Simulation summary

crystal & symmetry & method & formation energy per atom [eV/atom] \\
\hline
Sr2CaAg6 & P6/mmm, No. 191 & PET-OMAD-S (machine-learned potential) & -0.23 \\